DFT results

Q: What does r2SCAN give for neutral antisite Se on the S sublattice (site 2 of 2) in Mg3S2Se (Cc) (calculated in a cell of 72 atoms)?
A: The mean radial displacement of the defect's first coordination shell (positive outward) is 0.092 Å and the maximum displacement of a host atom from its unrelaxed position is 0.094 Å.